DFT results

an extra In atom in amorphous SiOₓ with x = 1.75, charge 0, mean over cells' lowest sites by DFT-r2SCAN (remark: this method missed its lab check; the glass is a bond-switching model) -> d_min(In–X), X = any neighbouring atom 2.63 angstrom